DFT results

| Crystal | Symmetry | Method | Result |
|---|---|---|---|
| HfFeAs | P4/nmm | r2SCAN | states at Fermi level with spin-orbit coupling 0.31 per eV per atom |
| monoclinic Y3Ni2Sn4 | C2/m, no. 12 | r2SCAN | states at Fermi level with spin-orbit coupling 0.46 per eV per atom |
| tetragonal CaNiSn | P4/nmm, no. 129 | r2SCAN | states at Fermi level with spin-orbit coupling 0.72 per eV per atom |
| tetragonal ZrTiCo2Ir2Zn2 | P-4m2, no. 115 | r2SCAN | states at Fermi level with spin-orbit coupling 0.28 per eV per atom; cohesive energy with spin-orbit coupling 4.91 eV/atom |
| monoclinic In4Sn | C2/m, no. 12 | r2SCAN | states at Fermi level with spin-orbit coupling 0.43 per eV per atom |